DFT results

compound & space group & method & average spin moment m$_{s}$ per Cr site including the moments it induces [μ_B] \\
\hline
tetragonal BaCr$_{2}$As$_{2}$ & I4/mmm, no. 139 & r2SCAN meta-GGA & 3.31 \\